Calculated properties

- Ru7Pt3 in Amm2, +1.2% uniaxial strain along [001]: PBEsol a 4.306 Å, cell length b 2.706 Å, c-axis length 23.85 Å, ρ<sub>calc</sub> 15.45 g/cm3, mean nearest-neighbour (NN) spacing 2.656 Å, minimum first-shell coordination distance d<sub>min</sub> of Pt 2.654 Å
- FeMoPBi in P3m1, No. 156: LDA (remark: doubtful) atomic volume 15.9 A^3/atom
- In4B2P3Sb2As in Cm: SCAN density of electronic states g(E) within roughly 0.4 eV on either side of the Fermi level 0.274 states/eV per atom
- PbSe, 2D sheet: HSE03 calculated E<sub>gap</sub> 1.56 eV